Simulation summary

[r2SCAN meta-GGA] RuO2 (space group P42/mnm), (110) surface: adsorption energy of CH₃ calculated with the r²SCAN functional = 0.06 eV, r2SCAN adsorption energy of H relative to that of CH₃ = -1.09 eV